formula & space group & method & birefringence δ & n & expt. \\
\hline
Ac2O2(CN2) & P-3m1 & r2SCAN, of the electrons alone & 0.265 & 1.926 & - \\
Cs2LiBiCl6 & Fm-3m & r2SCAN, of the electrons alone & 0.000 & 1.790 & - \\
NaLaS2 & R-3m & r2SCAN, of the electrons alone, at long wavelengths & 0.248 & 2.191 & - \\
BeP2O6 & C2221 & r2SCAN, of the electrons alone, at long wavelengths & 0.017 & 1.483 & - \\
K3LiTi2O6 & C2/m & HSE06, of the electrons alone, at long wavelengths & 0.190 & 1.947 & - \\
potassium lanthanum sulfide & P6_3/mmc & r2SCAN, of the electrons alone, at long wavelengths & 0.253 & 2.093 & - \\
Mg2Os(CN)6 & P-31m & r2SCAN, of the electrons alone, at long wavelengths & 0.175 & 1.838 & - \\
CsMoO2F3 & Imma & HSE06, of the electrons alone, at long wavelengths & 0.095 & 1.524 & - \\
Al2TeS4 & I4/m & r2SCAN, of the electrons alone, at long wavelengths & 0.551 & 2.550 & - \\
Li2ZrMoO6 & R3 & HSE06, of the electrons alone, at long wavelengths & 0.044 & 2.140 & - \\
Li2SO4 & I4/m & r2SCAN, of the electrons alone, at long wavelengths & 0.016 & 1.400 & Li2SO4 (P21/c): size of the birefringence = 0.01 (at 589 nm); Li2SO4 (phase not stated): refractive index = 1.465 (single value listed) \\
NaLi3I4 & R-3m & r2SCAN, of the electrons alone, at long wavelengths & 0.004 & 1.918 & - \\
RbSbSe2 & C2/c & r2SCAN, of the electrons alone & 0.923 & 2.365 & - \\
titanium oxide sulfate & Cc & r2SCAN, of the electrons alone & 0.220 & 1.902 & - \\
Bi2O2Se & I4/mmm & r2SCAN, of the electrons alone, at long wavelengths & 0.419 & 3.309 & - \\
Cu2S & Cmcm & HSE06, of the electrons alone, at long wavelengths & 0.177 & 2.690 & - \\